Computed values

Compound, Case, Functional, Remark, Zero-point contribution to the reaction enthalpy [kJ/mol]
the gas-phase reaction Mo(CO)5 + Si(NH2)(OSiH3)3 → MoH(NHSi(OSiH3)3)(CO)5, second reactant: a molecular model of an amino group on oxide; surface modeled: silicon oxynitride, ωB97X-D3(BJ), "the pair has a much lower bound form, so the molecule may stay on the site instead; the path may end in a higher isomer of the product", -5.5